First-principles data

* ceria (CeO2) (Fm-3m), interstitial fluorine (F_i): r2SCAN (remark: the guest may have taken a host atom's site) nearest-neighbor F-Ce distance (charge state +3) 2.42 angstrom